First-principles data

Calculations on Cu2SrGeS4 [I-42m] with WC (remark: doubtful: it includes the strain energy of another functional's geometry) yield an energy of formation of -0.81 eV/atom.
With MACE-MPA-0 (machine-learned potential), we obtain for YGaCu2O2Se2 [P4mm] an energy of formation of -1.31 eV/atom.
With r²SCAN-L, we obtain for Ti3Si5Ge [C2] an energy of formation of -0.38 eV/atom.
With RPA@r²SCAN, we obtain for Nb4Ni [Fmmm] an energy of formation of -0.03 eV/atom.
Calculations on BaSrHfS4 [Cmmm] with rev-vdW-DF2 yield an energy of formation of -2.12 eV/atom.
With AM05, we obtain for HfZr2C2 [Immm] (remark: doubtful: it includes the strain energy of another functional's geometry) an energy of formation of -0.76 eV/atom.
Calculations on KTlZn2P2 [P-3m1] with LDA (remark: doubtful: it includes the strain energy of another functional's geometry) yield an energy of formation of -0.20 eV/atom.
Calculations on InB3SbAs3 [P1] with PET-OMat-S (machine-learned potential) yield an energy of formation of 0.27 eV/atom.
Calculations on ordered Hg0.125Cd0.875S0.75Se0.25 [P3m1] with r2SCAN yield an energy of formation of -0.70 eV/atom.
With HSE06+D3(BJ), we obtain for C5H4Br2OS2 [C2/c] an energy of formation of -0.19 eV/atom.
With LDA, we obtain for ordered RhSbSe0.25S0.75 [R3] (remark: doubtful: it includes the strain energy of another functional's geometry) an energy of formation of -0.67 eV/atom.
With r²SCAN+D3(BJ), we obtain for Hf2SnSe6 [P-31m] an energy of formation of -1.14 eV/atom.
With SCAN, we obtain for HgScAlSe2Te2 [C2] (remark: doubtful: it includes the strain energy of another functional's geometry) an energy of formation of -0.79 eV/atom.
With PBEsol, we obtain for BePb4S5 [R-3m] an energy of formation of -0.44 eV/atom.
Calculations on GdOCl [P4/nmm] with HSE06 (remark: doubtful: it includes the strain energy of another functional's geometry) yield an energy of formation of -3.20 eV/atom. Experiment gives GdOCl (P4/nmm) a formation enthalpy of -983.7 kJ/mol (tetragonal, 298 K).
With SevenNet-l3i5 (machine-learned potential), we obtain for ordered W0.5Mo0.5Pt [Cmmm] an energy of formation of -0.26 eV/atom.